ordered Si2.5Ge0.5N4 (Pm, #6), neutral N-site vacancy (site 8 of 8), supercell of 28 atoms / r2SCAN meta-GGA (remark: doubtful) / net spin magnetization integrated over the cell 0.333 μ_B / maximum local spin moment 0.059 μ_B
α-Co (P63/mmc, #194), (10-10) surface plane, thickness t = 12.8 Å / r2SCAN meta-GGA / magnetization M 1.76 Bohr magnetons per atom
CuAu-ordered GaAs0.5P0.5 / DFT-LDA / G_VRH 50.94 GPa / VRH-averaged elastic modulus E 126.5 GPa / enthalpy of mixing ΔH_mix from the F-43m end members GaP and GaAs 8.667 meV per atom / Poisson's ratio νH in the Hill approximation 0.241 / vL (polycrystal) 5.539 km/s / polycrystalline transverse sound velocity 3.234 km/s
orthorhombic TiNiSi (Pnma, #62), (001) surface plane, thickness t = 3.5 Å / GGA-PBE / average nearest-neighbor distance 2.341 Å / film thickness measured between the outermost atomic centers 2.114 Å / minimum nearest-neighbour distance 2.226 Å
Tl3TaS2Se2 (Fmm2, #42) / WC / calculated band gap Eg 1.93 eV
TiCo (Pm-3m, #221), (110) surface plane, thickness t = 8.3 Å / PET-OMat-S (machine-learned potential) / surface energy σ 1.70 J m-2
orthorhombic NiGe, (100) surface plane, thickness t = 10.6 Å / GGA-PBEsol / electron work function 4.68 eV
Fe6CoNiB8 (C2) / MACE-MPA-0 (machine-learned potential) / average volume per atom 7.8 Å^3/atom